According to LAK on r2SCAN geometries, an In atom (bonded to 6 O; 2.97 Å from the defect) at an O vacancy holding two H (charge +2; as one H on metal and a hydroxyl; the missing O was bonded to 3 In; nearest metals In at 1.9 Å, In at 2.2 Å, In at 2.7 Å, In at 3.1 Å and In at 3.3 Å) in amorphous indium zinc oxide with an atomic In:Zn ratio of 5:1 (remark: such values missed their lab check, which had only other elements; a learned potential made the glass) has a ¹¹⁵In nuclear quadrupole coupling constant (C_Q) of -364 MHz.